compound & space group & case & functional & onset energy of strong light absorption (abs. coeff. 10/μm) [eV] & optical reflectivity at a wavelength of 589 nm [%] & refractive index n (λ = 589 nm) & extinction coefficient at 589 nm & refractive index n (λ = 193 nm) & extinction coefficient at 193 nm & lab value \\
\hline
beta-molybdenum disilicide & No. 180 & -0.5% uniaxial strain parallel to [11-20] & PBEsol & 1.213 & 55.25 & 5.049 & 2.923 & 2.158 & 3.684 & unstrained MoSi2 (C11b, I4/mmm): refractive index = 3.684 (single crystal, at 400 nm, in the basal plane, ellipsometry) \\
ordered Zn0.5Cd0.5S0.5Se0.25Te0.25 & No. 5 & - & PBEsol & 2.527 & 25.53 & 3.023 & 0.230 & 2.022 & 1.922 & - \\